With r²SCAN, we obtain for La3Y7 (No. 12) a nearest-neighbour spacing d(Y–Y) of 3.31 Å and a La–Y nearest-neighbor distance of 3.45 Å.
With r²SCAN, we obtain for FeNiB (Pnma) a Ni–B nearest-neighbor distance of 2.04 Å and a Fe–B nearest-neighbor distance of 2.25 Å.
With r²SCAN, we obtain for TlCuTiSe3 (No. 11) a Cu–Se nearest-neighbor distance of 2.39 Å, a Ti–Se nearest-neighbor distance of 2.49 Å and a Tl–Se nearest-neighbor distance of 3.21 Å.
Calculations on MgAg2Sb (No. 123) with r²SCAN yield a nearest-neighbour spacing d(Ag–Ag) of 3.00 Å and a Mg–Sb nearest-neighbor distance of 3.00 Å.
Calculations on Ru2CrSb (Fm-3m) with r²SCAN yield a Ru–Cr nearest-neighbor distance of 2.69 Å and a Ru–Sb nearest-neighbor distance of 2.69 Å.
With r²SCAN, we obtain for half-Heusler LiAlSn (No. 216) an Al–Sn nearest-neighbor distance of 2.78 Å and a Li–Sn nearest-neighbor distance of 2.78 Å.
With r²SCAN+U, we obtain for TlNpO2(CO3) (No. 194) a C–O nearest-neighbor distance of 1.28 Å, a Np–O nearest-neighbor distance of 1.82 Å and a Tl–O nearest-neighbor distance of 3.08 Å.
With r²SCAN, we obtain for RaCa2(CO3)2F2 (No. 63) a C–O nearest-neighbor distance of 1.28 Å, a Ca–F nearest-neighbor distance of 2.30 Å and a Ra–F nearest-neighbor distance of 2.80 Å.
Calculations on Rb3La2InS6 (No. 12) with r²SCAN+rVV10 yield an In–S nearest-neighbor distance of 2.72 Å, a La–S nearest-neighbor distance of 2.90 Å and a Rb–S nearest-neighbor distance of 3.29 Å.
Calculations on Ag2CuPuO6 (No. 12) with r²SCAN+U yield a Pu–O nearest-neighbor distance of 1.84 Å, a Cu–O nearest-neighbor distance of 1.86 Å and an Ag–O nearest-neighbor distance of 2.23 Å.
Calculations on Tl(H2)(SeH) (No. 14) with r²SCAN+rVV10 yield a nearest-neighbour spacing d(H–H) of 0.75 Å, a H–Se nearest-neighbor distance of 1.47 Å and a Tl–Se nearest-neighbor distance of 3.09 Å.
Calculations on Cu2GaSe2S (No. 9) with r²SCAN yield a Cu–S nearest-neighbor distance of 2.25 Å, a Ga–S nearest-neighbor distance of 2.28 Å and a Cu–Se nearest-neighbor distance of 2.37 Å.
Calculations on Cs6TlAs3 (No. 11) with r²SCAN+rVV10 yield a Tl–As nearest-neighbor distance of 2.64 Å, a Cs–As nearest-neighbor distance of 3.54 Å and a nearest-neighbour spacing d(Cs–Cs) of 3.62 Å.
With r²SCAN, we obtain for ScHf4Zn5 (No. 123) a Hf–Zn nearest-neighbor distance of 2.84 Å and a Sc–Zn nearest-neighbor distance of 2.86 Å.
With r²SCAN, we obtain for YBiF6 (Fm-3m) an Y–F nearest-neighbor distance of 2.18 Å and a Bi–F nearest-neighbor distance of 2.27 Å.
With r²SCAN, we obtain for Mg3In12Sn (No. 123) a nearest-neighbour spacing d(In–In) of 3.24 Å, an In–Sn nearest-neighbor distance of 3.24 Å and a Mg–In nearest-neighbor distance of 3.24 Å.
With r²SCAN+rVV10, we obtain for Ba2In3Bi4 (No. 64) an In–Bi nearest-neighbor distance of 3.02 Å and a Ba–Bi nearest-neighbor distance of 3.68 Å.
Calculations on NbFeP (No. 11) with r²SCAN yield a Fe–P nearest-neighbor distance of 2.20 Å and a Nb–P nearest-neighbor distance of 2.49 Å.
With r²SCAN+rVV10, we obtain for K2NdHoTe4 (No. 10) a Ho–Te nearest-neighbor distance of 3.09 Å, a Nd–Te nearest-neighbor distance of 3.17 Å and a K–Te nearest-neighbor distance of 3.45 Å.
Calculations on K2ReO4 (No. 12) with r²SCAN yield a Re–O nearest-neighbor distance of 1.78 Å and a K–O nearest-neighbor distance of 2.69 Å.
With r²SCAN+rVV10, we obtain for CsTiPSe5 (No. 2) a P–Se nearest-neighbor distance of 2.14 Å, a Ti–Se nearest-neighbor distance of 2.44 Å and a Cs–Se nearest-neighbor distance of 3.60 Å.
Calculations on NiPdAuIn (No. 47) with r²SCAN yield a Ni–Au nearest-neighbor distance of 2.76 Å and a Pd–In nearest-neighbor distance of 2.76 Å.
Calculations on NaCeP4O12 (No. 14) with r²SCAN+U yield a P–O nearest-neighbor distance of 1.48 Å, a Na–O nearest-neighbor distance of 2.37 Å and a Ce–O nearest-neighbor distance of 2.43 Å.
With r²SCAN+rVV10, we obtain for KPaSe2S (No. 123) a Pa–S nearest-neighbor distance of 2.60 Å, a Pa–Se nearest-neighbor distance of 2.74 Å and a K–Se nearest-neighbor distance of 3.77 Å.
Calculations on Cs2CdZnF6 (No. 225) with r²SCAN yield a Zn–F nearest-neighbor distance of 2.07 Å, a Cd–F nearest-neighbor distance of 2.27 Å and a Cs–F nearest-neighbor distance of 3.07 Å.
With r²SCAN, we obtain for In5Ga2 (P-1) a nearest-neighbour spacing d(Ga–Ga) of 2.60 Å, an In–Ga nearest-neighbor distance of 2.87 Å and a nearest-neighbour spacing d(In–In) of 3.15 Å.
Calculations on Ba3CaGe2 (Ibam) with r²SCAN yield a Ca–Ge nearest-neighbor distance of 3.10 Å and a Ba–Ge nearest-neighbor distance of 3.26 Å.
With r²SCAN+U, we obtain for CuMnIrO6 (No. 2) a Mn–O nearest-neighbor distance of 1.87 Å, an Ir–O nearest-neighbor distance of 1.89 Å and a Cu–O nearest-neighbor distance of 1.98 Å.
Calculations on Rb3CuSi4 (No. 59) with r²SCAN yield a Cu–Si nearest-neighbor distance of 2.38 Å and a Rb–Cu nearest-neighbor distance of 3.45 Å.
Calculations on Y4Mg3Ir (P4/mmm) with r²SCAN yield an Y–Ir nearest-neighbor distance of 3.00 Å and an Y–Mg nearest-neighbor distance of 3.27 Å.
With r²SCAN, we obtain for Ti4CSb2P (No. 164) a Ti–C nearest-neighbor distance of 2.23 Å, a Ti–P nearest-neighbor distance of 2.40 Å and a Ti–Sb nearest-neighbor distance of 2.81 Å.
Calculations on AcAuSbH (P3m1) with r²SCAN yield an Au–H nearest-neighbor distance of 1.79 Å, an Ac–H nearest-neighbor distance of 2.69 Å and an Au–Sb nearest-neighbor distance of 2.77 Å.